DFT results

With PBEsol+DMFT, we obtain for YMn3Al9 in #12 a calculated band gap of 0.00 eV.